The reaction O-H* + Ru(tmm)(CO)3 → O-Ru(CO)3(tmm·H)* (Ru(tmm)(CO)3 = tricarbonyl(trimethylenemethane)ruthenium) at a full inhibitor layer of butyl(dimethylamino)dimethylsilane (bound by SiMe2(nBu)(NMe2) + H* → SiC6H15* + C2H7N; 0.7 per nm²) on methylated a-SiO₂ slab modeling SiOCH, bearing 2.8 Si-CH₃ groups and 1.4 OH groups per nm² (1.45 nm² cell) was studied in optB88-vdW//r2SCAN+rVV10 (remark: not checked against measurements; a higher saddle may lie on the way; an unconfirmed saddle; one patch of a glass that a learned potential made; the slab may have a lower form), where its transition-state energy relative to the separated reactants equals 0.70 eV, its activation barrier from the adsorbed state equals 1.53 eV and its change in transition-state energy due to the inhibitor (inhibited − uninhibited, most favorable site on each) equals 0.48 eV.